Rb2MnCl4 in I4/mmm; LMBJ; highest spin moment of any atom 4.459 Bohr magnetons [expt.: ordered moment = 4.4 μB (tetragonal, for Mn, 4.2 K)]
W2Ru3Al3 in Amm2; PET-OMAD-S (machine-learned potential) (remark: without LO-TO splitting); highest-frequency Γ mode without LO–TO splitting 408 cm^-1
TiPt2S3Se3 in P3m1, -3% biaxial strain in the (0001) plane; r2SCAN+D3(BJ); (0001) out-of-plane strain 3.997 %
WAlO4 in Cmmm, +2.4% biaxial strain in the (010) plane; MACE-MPA-0 (machine-learned potential) (remark: doubtful: it relaxed to a cell whose proportions differ from the given one's by over 8%; without LO-TO splitting); highest-frequency Γ mode without LO–TO splitting 699 cm^-1
CdSnS2 in C2/m; DFT (r2SCAN); ρ_calc 5.460 g/cm3; nearest-neighbor distance averaged over all atoms 2.768 Å; length of lattice vector a 13.18 Å; cell parameter along the b axis 3.992 Å; c lattice constant 6.926 Å; conventional-cell β 99.68 °
Ag2GaAl2 in P-3m1; optB88-vdW; mean atomic volume 19.4 A^3/atom
Ti3IrGa5 in P-62m, on the lattice of Zr3IrGa5; DFT (r2SCAN); nearest-neighbor distance averaged over all atoms 2.583 Å; ⟨d⟩ from the Ti site to its 15 NNs 3.123 Å
LuGaAl2O6 in R3m; DFT (r2SCAN); ρ_calc 6.244 g/cm3; nearest-neighbor distance averaged over all atoms 1.935 Å; length of lattice vector a 3.193 Å; c lattice constant 35.66 Å; ⟨d⟩ from the Lu site to its 6 NNs 2.176 Å
AgGaGeSe4 in I-4; r2SCAN+D3(BJ); heat of formation -0.44 eV atom⁻¹
CdY2Ag in P4/mmm; DFT-PBEsol; Debye temperature (elastic) 225.6 K
La3Zn2Ge in Cmmm; hybrid DFT (HSE06); heat of formation -0.52 eV atom⁻¹
Cd4MgS4Se in R3m, +1.6% biaxial strain in the (11-20) plane; TASK; calculated Eg (direct) 2.220 eV